Simulation summary

atomic N adsorbed on Rh(111) precovered with 1.9 (MeCp) per nm², in-plane cell area 1.57 nm² / rev-vdW-DF2 / net Bader charge on the adsorbate: -0.72 e / work function change on adsorption: 0.03 eV / highest harmonic wavenumber of the adsorbate: 519 cm-1
CH3CH2OH on MeCp-covered Ru(0001) (MeCp coverage 1.9 nm⁻²), in-plane cell area 1.59 nm² / rev-vdW-DF2 / net Bader charge on the adsorbate: -0.05 e / work function change on adsorption: -0.23 eV / highest harmonic wavenumber of the adsorbate: 3264 cm-1
SiH2 adsorbed on Ru/Si-terminated CsCl-type RuSi(110) precovered with 8.2 Si per nm², 0.97 nm² cell / rev-vdW-DF2 / net Bader charge on the adsorbate: 0.29 e / work function change on adsorption: -0.02 eV / highest harmonic wavenumber of the adsorbate: 2085 cm-1
HNEt2 adsorbed on Si(111), with one H on each top Si atom, not dissociated, surface concentration 0.87E14 cm-2 / r2SCAN+rVV10 / net Bader charge on the adsorbate: 0.00 e / vacuum level shift on adsorption: 0.17 eV